cubic Y₃MgC (Pm-3m) was studied in DFT-LDA, where its mean density of states in a window of roughly ±0.2 eV centred on E_F equals 1.357 states/eV per atom.

Within r2SCAN meta-GGA, HfTiIn (P4/nmm) is found to have a mean density of states in a window of roughly ±0.2 eV centred on E_F of 0.876 states/eV per atom.